amorphous C71H15Si14 at 2.812 g/cm³ | r2SCAN+rVV10 (remark: a learned potential made the glass; the glass is under strong stress; this method failed its lab check; its conductivities tend to be low) | Allen–Feldman thermal conductivity κ_AF at T = 600 K: 1.86 W/(m K)
amorphous Al2O3–MgO–P2O5–SiO2 (48.8 mol% Al2O3, 27.2 mol% MgO, 11.2 mol% P2O5, 12.8 mol% SiO2) | r2SCAN+rVV10 (remark: a learned potential made the glass; this method failed its lab check; its conductivities tend to be low) | Allen–Feldman thermal conductivity κ_AF at T = 100 K: 0.513 W/(m K) | Allen–Feldman thermal conductivity κ_AF at T = 150 K: 0.779 W/(m K) | Allen–Feldman thermal conductivity κ_AF at T = 200 K: 0.975 W/(m K) | Allen–Feldman thermal conductivity κ_AF at T = 250 K: 1.12 W/(m K) | Allen–Feldman thermal conductivity κ_AF at T = 400 K: 1.35 W/(m K) | Allen–Feldman thermal conductivity κ_AF at T = 500 K: 1.43 W/(m K)